{"formula": "amorphous SiO2 with 4.1 OH/nm²", "case": "reaction O-[C4H12NSi]* + Hf(MeCp)2Me2 → O-Hf(MeCp)2Me* + [C4H12NSi]Me (Hf(MeCp)2Me2 = dimethylbis(methylcyclopentadienyl)hafnium) at a full inhibitor layer of bis(dimethylamino)dimethylsilane (bound by SiMe2(NMe2)2 + H* → SiC4H12N* + C2H7N; 2.1 per nm²), less one molecule per cell,, surface cell area 1.45 nm²", "xc": "r2SCAN+rVV10", "remark": "not checked against measurements; a higher saddle may lie on the way; from a constrained structure, not a true saddle; one patch of a glass that a learned potential made; the reference layer relaxed to a lower form; the slab has a lower form; the true top may be higher", "energy of the transition state with respect to the separated reactants [eV]": 1.89, "activation energy E_a referenced to the adsorbed state [eV]": 2.76}
{"formula": "free-standing (111) slab of polar orthorhombic (Pca21) ZrO2 with 5 cation layers", "case": "polar axis: c, adsorbed H2O: 5 per face, cell area: 46 Å²", "xc": "r2SCAN+rVV10", "remark": "not checked against measurements", "average metal–oxygen bond distance for O bonded to 3 cations at the negatively poled surface [Å]": 2.12, "average Bader charge of 3-fold cation-coordinated oxygen at the negatively polarized surface [e]": -1.32, "average metal–oxygen bond distance for O bonded to 4 cations at the negatively poled surface [Å]": 2.19, "average Bader charge of 4-fold cation-coordinated oxygen at the negatively polarized surface [e]": -1.35, "⟨d(M–OH)⟩ for OH bound to 1 cation on the P− face [Å]": 2.07, "average Bader charge of OH coordinated to 1 cation on the negatively polarized surface [e]": -0.67}
{"formula": "cubic nickel monoaluminide", "sg": "Pm-3m", "case": "C bound to the Al vacancy, C coordinated by 5 Ni and 1 Al, host Ni displaced from the lattice sites", "xc": "r²SCAN", "minimum C-Ni distance [Å]": 1.77, "minimum C-Al distance [Å]": 2.00, "d(C–V_Al) with the vacancy at the nearest ideal Al site [Å]": 1.13, "shortest C–V_Ni distance [Å]": 3.3}
{"formula": "the aqueous cleavage of the Si-C bond of Si(OH)3-C2H5 (a cluster model of a low-k film, as made or after a plasma) by HF", "case": "3 further explicit waters, etchant at 1 mol/L, associative path", "xc": "LC-ωPBE-D3(BJ)/SMD//B3LYP-D4", "remark": "this method missed its lab check", "ΔG‡ at 25 °C (maximum rise in G from the reactants or any prior minimum) [kJ mol⁻¹]": 165.6, "base-10 logarithm of the per-bond Eyring rate in s⁻¹ at 25 °C and an etchant concentration of 1 mol L⁻¹": -16.2}
{"formula": "a-Si3N4 slab terminated by NH2 (4.3 nm⁻²) and NH (4.3 nm⁻²)", "case": "reaction N-H* + MoCl5 → N-MoCl4* + HCl at a full inhibitor layer of butylamine (bound by BuNH2 → C4H11N*; 1.7 per nm²), surface cell area 1.16 nm²", "xc": "HSE06-D3(BJ)//r2SCAN+rVV10", "remark": "not checked against measurements; its edge-sharing tetrahedra may be unusually reactive; one patch of a glass that a learned potential made; the slab has a lower form", "ΔE, separated reactants → adsorbed products [eV]": -1.99}
{"formula": "gaseous AsCl2⁺", "case": "singlet, cation of: arsenic dichloride", "xc": "ωB97X-D3(BJ)", "E_ZPE [eV]": 0.076}
{"formula": "the gas-phase dissociative ionization e⁻ + SnH3Br → SnH3⁺ + Br + 2 e⁻", "xc": "CCSD(T)//ωB97X-D3(BJ)", "remark": "not checked against measurements", "thermodynamic threshold energy at 0 K [eV]": 10.99}
{"formula": "the reaction CHNH* → CH* + NH* on Co(0001)", "xc": "harmonic transition-state theory on rev-vdW-DF2", "remark": "this method missed its lab check on barriers; the saddle has no imaginary mode on a rigid slab", "log10 of the rate constant of the forward reaction in s⁻¹ at 200 °C": 4.9, "log10 of the rate constant of the forward reaction in s⁻¹ at 300 °C": 6.3, "log10 of the rate constant of the forward reaction in s⁻¹ at 400 °C": 7.3, "log₁₀(k_−1/s⁻¹), reverse step, per site with θ = 1 for each reacting adsorbate, T = 300 °C": 2.1}
{"formula": "Si0.5Ge0.5(100) 2×1 with a single Cl bonded to each dimer atom", "case": "etch step (*Si)2GeCl2 + HCl(g) → (*Si)GeCl3 + *SiH (HCl breaking the Ge-Si back bond; once the site has reacted with 1 Cl2), four-coordinate germanium site, initial bond distances 2.14 and 2.24 Å to chlorine, 2.37 and 2.46 Å to silicon, 1.22 nm² cell", "xc": "r2SCAN+rVV10", "remark": "this method missed its lab check on barriers; includes the strain of a crowded layer; one random arrangement of the alloy", "activation energy E_a, referenced to the adsorbed state [eV]": 1.46, "E_TS − E_separated reactants [eV]": 1.27, "reverse reaction barrier [eV]": 2.12, "overall energy barrier (largest energy rise from any state to any later state) [eV]": 1.46}
{"formula": "reaction iPr-amd* + O* → CH3CH(CH3)NC(CH3)NC(CH3)CH3* + OH* on Cu(111)", "case": "iPr-amd: N,N'-diisopropylacetamidinate", "xc": "rev-vdW-DF2", "remark": "not checked against measurements", "energy of reaction with all species adsorbed separately [eV]": 0.08}
{"formula": "wurtzite-phase Al0.67Sc0.33N(0001) layer between two molybdenum (110) contacts held at the same potential", "case": "8 cation planes thick, ordered alloy with zigzag chains of the rarer cation, bcc Mo strained to fit the film, abrupt single-domain model, with 1 N added for each outermost cation at its top interface, polarized toward the top interface", "xc": "PBEsol on r2SCAN+rVV10 geometries", "remark": "not checked against measurements", "out-of-plane electric field E_z inside the film (negative if antiparallel to P) [MV/cm]": 5.0}
{"formula": "cubic nickel disilicide", "sg": "Fm-3m", "case": "random distribution of silicon vacancies, c = 12.1/100 per lattice site, or 18% relative to Si sites only, static ions, directional average", "xc": "PBEsol + Kubo-Greenwood", "remark": "not checked against measurements; not fully relaxed", "residual (zero-temperature) resistivity [uOhm cm]": 120, "residual electrical resistivity normalized by defect concentration [μΩ cm per % of sites]": 9.9}
{"formula": "zero-bias junction of w-Al0.67Sc0.33N(0001) with Ti-terminated TiN(111) on both sides", "case": "8 cation planes thick, ordered alloy with zigzag chains of the rarer cation, at +2% biaxial strain, rock-salt TiN strained to fit the film, abrupt single-domain model", "xc": "PBEsol on r2SCAN+rVV10 geometries", "remark": "the same calculation in HSE06 missed its lab check; a band edge may be pinned at the Fermi level", "n-type Schottky barrier with polarisation pointing away from the interface [eV]": 0.30, "electron injection barrier at the electrode to which the polarization points [eV]": 1.24, "hole SBH at the interface on the tail side of the polarization vector [eV]": 2.27, "p-type SBH (polarization into the interface) [eV]": 1.33}
{"formula": "tetragonal (P42/nmc) ZrO2 with Y on 6.25% of the cation sites, Sc on 6.25% of the cation sites and compensating vacancies on 3.12% of the O sites", "case": "stress-free, one quasi-random Zr28Y2Sc2O62 cell", "xc": "HSE06 on r2SCAN+rVV10 geometries", "remark": "the same calculation in r2SCAN+rVV10 missed its lab check; a more distorted form of the stress-free polar phase is lower", "ΔE vs. Pca2_1 [meV per formula unit]": -15.1}
{"formula": "gaseous AlH(NMe2)⁺", "case": "singlet, cation of: (dimethylamido)hydridoaluminium", "xc": "ωB97X-D3(BJ)", "E_ZPE [eV]": 2.438}
{"formula": "splitting of chemisorbed TiI2 into adsorbed TiI and an iodine adatom on Al-terminated Al3Ti(110)", "xc": "r2SCAN+rVV10//rev-vdW-DF2", "remark": "the same calculation in rev-vdW-DF2 missed its lab check; the program warned about an electronic state", "activation energy from the adsorbed reactant [eV]": 0.68}
{"formula": "gaseous Ru(C6H6)", "case": "name: (benzene)ruthenium", "xc": "binary-encounter-Bethe (BEB) theory on Hartree-Fock orbitals with an ωB97M-V threshold", "remark": "not checked against measurements; Hartree-Fock's electronic state may differ from DFT's", "Maxwellian electron-impact ionization rate coefficient at T_e = 2 eV [m³/s]": 2.2e-15, "Maxwellian electron-impact ionization rate coefficient at T_e = 3 eV [m³/s]": 1e-14, "Maxwellian electron-impact ionization rate coefficient at T_e = 5 eV [m³/s]": 4.3e-14, "Maxwellian electron-impact ionization rate coefficient at T_e = 10 eV [m³/s]": 1.7e-13}
{"formula": "macedonite (lead titanate)", "case": "Ru interstitial, Δμ_i = 0 for all elements, relative to the elemental phases", "xc": "rev-vdW-DF2 with HSE06 band edges", "remark": "a lower state may be missing; not checked against measurements", "defect formation energy at mid-gap [eV]": 2.83, "defect charge state q (E_F at midgap) [e]": 0.00}
{"formula": "amorphous Al2O3 between Mo(110) electrodes with 6.2 more O per nm²", "case": "O atom (bonded to 3 Al at 1.77 to 1.87 Å; 4.7 Å into the amorphous Al2O3 from the electrode's outer plane) in a stack", "xc": "LAK ΔSCF on r2SCAN geometries", "remark": "atoms' shifts narrowly missed their lab check; one small model of the interface; the stack has a lower, rebuilt form; the oxide's binding energies are probably too high", "BE(O 1s) from the Fermi level after calibration against a single measured line [eV]": 532.07}
{"formula": "Si(111), with one H on each top Si atom", "case": "C atom (in C5H9O2; bonded to 3 H and C; one of 2 alike) of reacted acetylacetone (enol) (turned into C5H9O2 (with H from the slab, on Si)), coverage 0.87 per nm²", "xc": "r2SCAN ΔSCF on r2SCAN+rVV10 geometries", "remark": "not checked against measurements; other products may be lower", "C 1s binding energy shift relative to C bonded to 3 H and C in gas-phase Hacac (1.50 Å from its heavy neighbor) [eV]": -1.51, "initial-state part of the C 1s shift (relative to C bonded to 3 H and C in gaseous Hacac, 1.50 Å from its heavy neighbour) [eV]": -0.10, "final-state (screening) part of the C 1s shift (relative to C bonded to 3 H and C in gaseous Hacac, 1.50 Å from its heavy neighbour) [eV]": -1.41}
{"formula": "Ca-Sn co-doped wurtzite AlN with 4.17% Ca and 4.17% Sn on the cation sites", "case": "zero pressure, one Al44Ca2Sn2N48 SQS", "xc": "r²SCAN", "remark": "the same calculation in r2SCAN+rVV10 missed its lab check", "thickness coupling coefficient kt² [%]": 7.0}
{"formula": "adsorbate-free TiN(100) paired with non-crystalline Al2O3 bearing 7.2 OH per square nanometre", "case": "initial uptake of tricarbonyl(cycloheptatriene)molybdenum after the inhibitor butanal (100 Pa; a layer with a one-molecule gap in each cell wherever it stays), gas-phase precursor at a pressure of 10 Pa", "xc": "transition-state theory on r2SCAN+rVV10 (no better than guessing on published processes)", "remark": "this method missed its lab check on sticking probabilities; first steps on ideal surfaces, not a film's selectivity; one patch of a glass that a learned potential made; the slab has a lower form; this approach missed its lab check on selectivity; uptake on Al2O3 is rough; uptake on TiN(100) is rough", "decades of uptake selectivity, TiN(100) over Al2O3, at 150 °C": -12.2, "decades of uptake selectivity, TiN(100) over Al2O3, at 250 °C": -9.5, "decades of uptake selectivity, TiN(100) over Al2O3, at 350 °C": -7.8}
{"formula": "surface reaction AlI4* → AlI3* + I* on the Al-terminated γ-TiAl(110) surface", "xc": "harmonic transition-state theory on optB88-vdW//rev-vdW-DF2", "remark": "the same calculation in rev-vdW-DF2 missed its lab check on barriers; a reactant or product has no intact minimum", "log10 of the rate constant of the forward reaction in s⁻¹ at 200 °C": 12.1, "log10 of the rate constant of the forward reaction in s⁻¹ at 300 °C": 12.1, "log10 of the rate constant of the forward reaction in s⁻¹ at 400 °C": 12.1}
{"formula": "gaseous MoCpH", "case": "name: (cyclopentadienyl)hydridomolybdenum", "xc": "r2SCAN-D4//ωB97X-D3(BJ)", "remark": "not checked against measurements; a ground state's spin is unsure", "ionization energy without geometry relaxation [eV]": 6.51, "adiabatic ionization energy [eV]": 6.26, "vertical electron affinity (VEA) [eV]": 0.50, "adiabatic electron affinity [eV]": 1.01}